Computed values

rhombohedral IrInSe3(0001) (space group R-3), terminated by 3 Se over Ir, from the bulk band edges by r²SCAN+rVV10 → E_vac − E_CBM 5.65 eV
monoclinic ZrO2, (H_i + Si_Zr) complex by r2SCAN → binding energy of the complex (Si_Zr[0] + H_i[1+] → (Si_Zr–H_i)[1+], energy cost of separating the pair) 0.66 eV, binding energy of the complex (Si_Zr[0] + H_i[1-] → (Si_Zr–H_i)[1-], energy cost of separating the pair) 1.65 eV
monoclinic NaCaSiO4H (space group P21), Li_Ca by HSE06 (remark: further charges may be stable) → acceptor ionization energy (0/1-) 1.01 eV, (0/1-) defect level below the bottom of the conduction band 5.29 eV
triclinic Co3Mg2O8(0 0 1) (space group P-1), terminated by Mg over 4 O by r²SCAN+U → Co magnetic moment (topmost sites, within atomic spheres) 0.89 μ_B
orthorhombic BiAgSCl2 (space group Cmcm), Sm_Bi by r²SCAN with HSE06 band edges (remark: 4f levels left out) → (1+/0) defect level above the top of the valence band 0.38 eV, donor ionization energy (1+/0) 1.58 eV
sinnerite (Cu6As4S9), N_S, site 1a at 0.25 0.49 1.01 by HSE06 → acceptor ionization energy (0/1-) 0.04 eV, (0/1-) defect level below the bottom of the conduction band 1.07 eV
SiB3 (space group Imma), (110) surface, ending in half a plane of B over Si and 2 B by r2SCAN → γ_surf 2.05 J/m^2
orthorhombic Ag3AsS4 (space group Pmn21), P_S, site 4b at 0.23 0.66 0.58 by HSE06 → (1+/0) defect level above the top of the valence band 0.22 eV, donor ionization energy (1+/0) 1.35 eV, acceptor ionization energy (0/1-) 0.91 eV, (0/1-) defect level below the bottom of the conduction band 0.65 eV
VxSn1−xO2 (x = 0.125) (space group Cmmm), disordered solid solution by r²SCAN+U (remark: The cell didn't keep the structure that is given, since the atoms of one kind of site moved 0.13 Å together, so its values are those of a distorted form) → cell volume per atom 11.8 A^3/atom
monoclinic Dy2O3(1 0 0), terminated by a half-occupied layer of O over DyO, from the bulk band edges by HSE06 (remark: 4f levels left out) → E_vac − E_VBM 7.26 eV
hexagonal NbPr3O4Cl6(11-20) (space group P63/m), terminated by Cl (out of OCl) over Cl, Cl, Cl (out of PrCl), Pr (out of PrCl), Pr, O (out of OCl) and OCl, from the bulk band edges by HSE06 (remark: 4f levels left out) → E_vac − E_VBM 9.33 eV
HgCdS2 (space group Pna21), N on S's site, site 4a at 0.08 0.62 0.63 by r²SCAN+rVV10 with HSE06 band edges → (3+/2+) defect level above the top of the valence band 0.36 eV, (3+/2+) defect level below the bottom of the conduction band 0.97 eV
monoclinic La2CaB10O19(0 0 1) (space group C2), terminated by a half-occupied layer of O over O and LaBO2, from the bulk band edges by HSE06 → E_vac − E_CBM 0.13 eV
AgCuAl2Te4 (space group I-4), Cu vacancy, in the growth that favours it most by r²SCAN+rVV10 with HSE06 band edges → charge-state 0 formation energy (EF at the VB maximum) 0.50 eV, charge-state -1 formation energy (EF at the VB maximum) 0.57 eV
ThCr2Si2-type Ir2YSi2, V_Y[0], Y-rich by r2SCAN → formation energy without structural relaxation 4.42 eV, change in net magnetic moment 0.0 μ_B
L12 Ni3Mn, V_Mn[0], Mn-rich by r2SCAN → formation energy 3.02 eV